Simulation summary

compound; space group; functional; minimum optical phonon frequency ω_min at the Γ point (imaginary modes negative) [cm-1]
Co4BC; I422; PET-OMat-S (machine-learned potential); -29.36